First-principles data

formula & symmetry & case & functional & remark & lower end of the stable charge-state range [e] \\
\hline
zircon-type ZrSiO$_{4}$ & - & substitutional Au impurity at the Zr site (Au$_{Zr}$) & r2SCAN with HSE06 band edges & - & -3 \\
BiSbTe3 & P2/m & In on Sb's site, an ordered alloy & DFT-HSE06 & a further charge may be stable; a charge may not be stable; a lower state may be missing; this method missed its lab check & -2 \\
α-tin(II) oxide & - & Mn in an interstitial position (Mn$_{i}$) & DFT-HSE06 & a lower state may be missing; this method missed its lab check & 0.00 \\
InAl$_{3}$As$_{4}$ & No. 215 & substitutional Ir impurity at the Al site (Ir$_{Al}$), chemically ordered alloy & r2SCAN with HSE06 band edges & - & -2 \\
Ga3AlP4 & P-43m & Pb on Al's site, an ordered alloy & DD-RSH-CAM & a charge may not be stable; this method missed its lab check & -1 \\
YAG (yttrium aluminium garnet) & No. 230 & substitutional Nb impurity at the Y site (Nb$_{Y}$) & DD-RSH-CAM & the carriers may be the host's own; a charge may not be stable & -1 \\
lead(II) zirconate (PbZrO$_{3}$) & No. 55 & N in an interstitial position (N$_{i}$) & DFT-HSE06 & a lower state may be missing; the guest may have taken a host atom's site; a further charge may be stable; this method missed its lab check & -3 \\
3R-moly disulfide & - & substitutional Rh impurity at the Mo site (Rh$_{Mo}$) & DFT-HSE06 & a charge may not be stable & -2 \\